1. RbBS3(001) surface (P21/c), 11.2 Å thick layer: MACE-MPA-0+D3(BJ) (machine-learned potential) γ_surf 0.50 J/m2
2. Mg4IrCu2(0001) surface (R-3m), 14.1 Å thick layer: DFT (PBEsol) γ_surf 0.92 J/m2
3. AgAsS(001) surface (Pnma), 11.8 Å thick layer: DFT (PBEsol) γ_surf 0.81 J/m2
4. Sr4IrAu(101) surface (P4/mmm), 16.9 Å thick layer: r²SCAN+SOC (remark: doubtful: it includes the strain energy of another functional's geometry) γ_surf 0.47 J/m2
5. Ru4Ni3(001) surface (C2/m), 15.2 Å thick layer: r²SCAN+rVV10 γ_surf 3.15 J/m2
6. PdAuAgIn(100) surface (I-4m2), 10.4 Å thick layer: rVV10 (remark: doubtful: it includes the strain energy of another functional's geometry) γ_surf 1.04 J/m2
7. ZrCoGe(010) surface (Pnma), 5.8 Å thick layer: r²SCAN+rVV10 γ_surf 2.45 J/m2
8. Sc6Sn2O(111) surface (Fm-3m), 5.1 Å thick layer: r2SCAN meta-GGA γ_surf 1.18 J/m2
9. PdAg8(100) surface (I4/mmm), 8.6 Å thick layer: HSE06 hybrid DFT (remark: doubtful: it includes the strain energy of another functional's geometry) γ_surf 0.95 J/m2
10. HfAgGe2 (P4/nmm), (101) surface, 7.1 Å film: HSE06 hybrid DFT (remark: doubtful: it includes the strain energy of another functional's geometry) γ_surf 1.51 J/m2
11. Au3Cu(110) surface (Pmmm), 8.1 Å thick layer: EAM (force field) γ_surf 1.33 J/m2
12. Ta2WMn (Fm-3m), (110) surface, 11.1 Å film: DFT (PBEsol) γ_surf 3.13 J/m2
13. ZrNbO4(001) surface (C2/m), 19.2 Å thick layer: r²SCAN-L (remark: doubtful: it includes the strain energy of another functional's geometry) γ_surf 0.72 J/m2
14. Ir3Si (I4/mcm), (101) surface, 8.7 Å film: DFT (PBEsol) γ_surf 2.62 J/m2
15. LaPtInGa2(100) surface (P4/nmm), 6.6 Å thick layer: PET-MAD-S 1.6 (machine-learned potential) γ_surf 1.09 J/m2
16. AgSb3(11-20) surface (R-3m), 12.6 Å thick layer: rMS-RPBEl (remark: doubtful: it includes the strain energy of another functional's geometry) γ_surf 0.43 J/m2
17. InGaP2 (R-3m), (11-20) surface, 8.0 Å film: r2SCAN meta-GGA γ_surf 0.75 J/m2
18. Mg3AuAg2(101) surface (P4/mmm), 9.3 Å thick layer: PET-OMAD-S (machine-learned potential) γ_surf 1.11 J/m2
19. CrPd4(001) surface (I4/m), 5.8 Å thick layer: MACE-MPA-0 (machine-learned potential) (remark: not the ground state) γ_surf 1.52 J/m2
20. Sc4Ru2PdGa (R-3m), (11-20) surface, 11.4 Å film: HSEsol (remark: doubtful: it includes the strain energy of another functional's geometry) γ_surf 1.80 J/m2
21. Ba3Mg2Zn(101) surface (P4/mmm), 11.7 Å thick layer: HSEsol (remark: doubtful: it includes the strain energy of another functional's geometry) γ_surf 0.53 J/m2
22. CaFeO2Cl(100) surface (C2/m), 4.7 Å thick layer: HSE06 hybrid DFT (remark: not the ground state; doubtful: it includes the strain energy of another functional's geometry) γ_surf 0.87 J/m2
23. BaSr2Pd2(110) surface (Cmc21), 13.2 Å thick layer: mBEEF (remark: doubtful: it includes the strain energy of another functional's geometry) γ_surf 0.56 J/m2
24. LaAgF4(101) surface (P4/mmm), 9.9 Å thick layer: vdW-DF-cx (remark: doubtful: it includes the strain energy of another functional's geometry) γ_surf 0.52 J/m2